Calculated properties

Q: What does r²SCAN give for Sc6P2Se3S (C2/m)?
A: The Sc–P nearest-neighbor distance is 2.57 Å, the Sc–S nearest-neighbor distance is 2.61 Å and the Sc–Se nearest-neighbor distance is 2.77 Å.

Q: What does r²SCAN give for Ce1 Eu2 Si4 (Immm)?
A: The first-neighbor distance r(Si–Si) is 2.35 Å, the Eu–Si nearest-neighbor distance is 3.08 Å and the Ce–Si nearest-neighbor distance is 3.19 Å.

Task: estimate the r²SCAN+rVV10 result for C21H21ClO3Sn (R3).
Answer: H–C nearest-neighbor distance 1.08 Å, C–O nearest-neighbor distance 1.36 Å, first-neighbor distance r(C–C) 1.38 Å, Sn–C nearest-neighbor distance 2.13 Å and Sn–Cl nearest-neighbor distance 2.37 Å

Task: estimate the r²SCAN+rVV10 result for C6H16AuBF4N4 (C2/c).
Answer: N–H nearest-neighbor distance 1.01 Å, H–C nearest-neighbor distance 1.09 Å, N–C nearest-neighbor distance 1.33 Å, B–F nearest-neighbor distance 1.40 Å and Au–C nearest-neighbor distance 2.04 Å

Task: estimate the r²SCAN result for Cs1 Na2 O4 Sb1 (I-42m).
Answer: Sb–O nearest-neighbor distance 1.89 Å, Na–O nearest-neighbor distance 2.39 Å and Cs–O nearest-neighbor distance 2.95 Å

Task: estimate the r²SCAN result for Au2 Nb1 S4 V1 (P-6m2).
Answer: Au–S nearest-neighbor distance 2.32 Å, V–S nearest-neighbor distance 2.38 Å and Nb–S nearest-neighbor distance 2.46 Å

Task: estimate the r²SCAN result for Co2 Ga1 Sc2 (Immm).
Answer: first-neighbor distance r(Co–Co) 2.24 Å, Co–Ga nearest-neighbor distance 2.48 Å and Sc–Co nearest-neighbor distance 2.65 Å

Q: What does r²SCAN+rVV10 give for Na2 Si1 Te4 Zn1 (I-42m)?
A: The Si–Te nearest-neighbor distance is 2.53 Å, the Zn–Te nearest-neighbor distance is 2.68 Å and the first-neighbor distance r(Na–Na) is 3.38 Å.

Q: What does r²SCAN give for Ag1 F11 Nb2 (Ibam)?
A: The Nb–F nearest-neighbor distance is 1.89 Å and the Ag–F nearest-neighbor distance is 2.43 Å.

Task: estimate the r²SCAN result for Sc4Co3Zn (P4/mmm).
Answer: Sc–Co nearest-neighbor distance 2.69 Å and Sc–Zn nearest-neighbor distance 2.90 Å

Task: estimate the r²SCAN result for Rh4Zn3Sb (I4/mmm).
Answer: Rh–Zn nearest-neighbor distance 2.59 Å and Rh–Sb nearest-neighbor distance 2.64 Å

Q: What does r²SCAN give for Ta6NiRh5 (Immm)?
A: The Ta–Rh nearest-neighbor distance is 2.72 Å and the Ta–Ni nearest-neighbor distance is 2.75 Å.

Q: What does r²SCAN give for Cr2 Mo1 Pd9 (P4/mmm)?
A: The Cr–Pd nearest-neighbor distance is 2.72 Å, the Mo–Pd nearest-neighbor distance is 2.73 Å and the first-neighbor distance r(Pd–Pd) is 2.73 Å.

Task: estimate the r²SCAN+rVV10 result for C1 Te3 Y4 (Cmmm).
Answer: Y–C nearest-neighbor distance 2.49 Å and Y–Te nearest-neighbor distance 2.99 Å

Q: What does r²SCAN give for K1 Pa1 Rh1 S3 (Cmcm)?
A: The Rh–S nearest-neighbor distance is 2.33 Å, the Pa–S nearest-neighbor distance is 2.72 Å and the K–S nearest-neighbor distance is 3.21 Å.

Q: What does r²SCAN+U give for Br6 Ca1 Tl1 U1 (P-31c)?
A: The Ca–Br nearest-neighbor distance is 2.90 Å, the U–Br nearest-neighbor distance is 2.93 Å and the Tl–Br nearest-neighbor distance is 3.34 Å.

Q: What does r²SCAN+U give for F17 Mn12 O7 (P1)?
A: The Mn–O nearest-neighbor distance is 1.84 Å and the Mn–F nearest-neighbor distance is 1.95 Å.

Q: What does r²SCAN+rVV10 give for C36H36N2O3Zn (C2)?
A: The H–C nearest-neighbor distance is 1.08 Å, the C–O nearest-neighbor distance is 1.29 Å, the N–C nearest-neighbor distance is 1.32 Å, the first-neighbor distance r(C–C) is 1.35 Å and the Zn–O nearest-neighbor distance is 1.94 Å.

Q: What does r²SCAN+rVV10 give for Au1 Br4 Pu1 (C2/c)?
A: The Au–Br nearest-neighbor distance is 2.41 Å and the Pu–Br nearest-neighbor distance is 2.87 Å.

Q: What does r²SCAN give for Nb2 O6 Yb1 (C2/m)?
A: The Nb–O nearest-neighbor distance is 1.84 Å and the Yb–O nearest-neighbor distance is 2.30 Å.

Q: What does r²SCAN give for KPtAgH6 (P312)?
A: The Pt–H nearest-neighbor distance is 1.65 Å, the Ag–H nearest-neighbor distance is 2.08 Å and the K–H nearest-neighbor distance is 2.59 Å.

Q: What does r²SCAN give for Al1 C2 In1 Zr4 (P-6m2)?
A: The Zr–C nearest-neighbor distance is 2.29 Å, the Zr–Al nearest-neighbor distance is 3.06 Å and the Zr–In nearest-neighbor distance is 3.18 Å.

Task: estimate the r²SCAN+rVV10 result for Ac1 Ge1 S4 Tl1 (P2_1/m).
Answer: Ge–S nearest-neighbor distance 2.18 Å, Ac–S nearest-neighbor distance 2.99 Å and Tl–S nearest-neighbor distance 3.24 Å

Q: What does r²SCAN give for H2 Hg1 O12 P4 (P2_1/c)?
A: The H–O nearest-neighbor distance is 1.03 Å, the P–O nearest-neighbor distance is 1.47 Å and the Hg–O nearest-neighbor distance is 2.27 Å.